{"formula": "m-HfO2 (111) slab in vacuum (P21/c, 5 cation layers)", "case": "HCl coverage of 1 per 49 Å² on each side", "xc": "r²SCAN+rVV10", "remark": "not checked against measurements", "d_1,2 (cation layers numbered from the surface, mean of both surfaces) [Å]": 2.817, "d_2,3 (cation layers numbered from the surface, mean of both surfaces) [Å]": 2.819}